Crystal	Symmetry	Theory	Result
monoclinic LaGaTeSe	Pm	PET-MAD-S 1.6 (machine-learned potential)	lowest zone-center optical phonon frequency (negative if imaginary) 49.23 1/cm
monoclinic NaNiO2 (sodium nickel oxide)	P2/c	hybrid DFT (HSE06)	calculated Eg 2.50 eV